Computed values

Q: What does DFT (r2SCAN) give for Sc2MgNb [#123]?
A: The density of states at the Fermi level is 1.08 per eV per atom.

Q: What does DFT (r2SCAN) give for MgCuAl [#63]?
A: The density of states at the Fermi level is 0.27 per eV per atom.

Q: What does r2SCAN+rVV10 give for CuZn2SnSe4 [#121]?
A: The density of states at the Fermi level is 0.37 per eV per atom.

Task: estimate the DFT (r2SCAN) result for Cr5Te4Se4 [#12].
Answer: density of states at the Fermi level 0.35 per eV per atom

Task: estimate the DFT (r2SCAN) result for Ni2PtCu5 [#139].
Answer: density of states at the Fermi level 0.50 per eV per atom

Q: What does DFT (r2SCAN) give for SrMg4ZnIn2 [#166]?
A: The density of states at the Fermi level is 0.30 per eV per atom.

Q: What does DFT (r2SCAN) give for SrMgPt2Sn [#119]?
A: The density of states at the Fermi level is 0.43 per eV per atom.

Task: estimate the r2SCAN+U result for CuIrTeO6 [#15].
Answer: density of states at the Fermi level 0.30 per eV per atom

Task: estimate the DFT (r2SCAN) result for MnFe3P2 [#26].
Answer: density of states at the Fermi level 0.55 per eV per atom

Task: estimate the DFT (r2SCAN) result for HfCoB3 [#63].
Answer: density of states at the Fermi level 0.14 per eV per atom

Task: estimate the DFT (r2SCAN) result for ZrRh3Si2 [C2/m].
Answer: density of states at the Fermi level 0.48 per eV per atom

Q: What does DFT (r2SCAN) give for Ni6GeSb [Pmm2]?
A: The density of states at the Fermi level is 0.63 per eV per atom.

Q: What does DFT (r2SCAN) give for YbMn4Al8 [#139]?
A: The density of states at the Fermi level is 0.56 per eV per atom.

Task: estimate the DFT (r2SCAN) result for YFeAl2 [Cmcm].
Answer: density of states at the Fermi level 0.55 per eV per atom

Q: What does DFT (r2SCAN) give for ScAlB4 [#55]?
A: The density of states at the Fermi level is 0.16 per eV per atom.

Q: What does DFT (r2SCAN) give for BaLaCu2O5 [#123]?
A: The density of states at the Fermi level is 0.065 per eV per atom.